Computed values

Compound  System  Method  Remark  Result
dangling bond on an N atom bonded to three Ga, near the SiO2–GaN(1-100) interface  0.8 Å into the GaN from interface 1, total charge 0, reaction: N• + H2 → N-H + H  RPBE  one path at one site in one model; not checked against measurements  IS energy referenced to the separated reactants, neutral dangling bond and gas-phase H2 0.63 eV; transition-state energy relative to the isolated neutral dangling bond and gas-phase H2 0.65 eV; ΔE of reaction, isolated reactants to isolated products -0.16 eV
Si at the Σ13(431)[-111] symmetric tilt GB in bcc Mo  occupying Mo lattice sites, 3.95 solutes per nm²  r2SCAN  -  minimum Si–Mo separation 2.43 angstrom; minimum Si-Si distance 2.73 angstrom; q_Bader(Si solute) -0.53 e; solute-induced expansion normal to the boundary (relative to the clean boundary) -0.17 angstrom